Simulation summary

- MnPt2O6 (Pnnm): r2SCAN+U bulk modulus K 223 GPa
- Li2MnSc2O5 (C2/m): r2SCAN+U bulk modulus K 133 GPa
- Sc2AlN3 (C2/m): r2SCAN meta-GGA bulk modulus K 182 GPa
- Zn4GaAlAs2Se4 (Pmm2): r2SCAN meta-GGA bulk modulus K 67 GPa
- CaAu3Al7 (R-3c): r2SCAN meta-GGA bulk modulus K 101 GPa
- InSbTe2 (R-3m): r2SCAN+rVV10 bulk modulus K 40 GPa
- Na2Sc6S9 (P-31m): r2SCAN meta-GGA bulk modulus K 54 GPa
- Na26GaNb7O32 (P1): r2SCAN meta-GGA bulk modulus K 73 GPa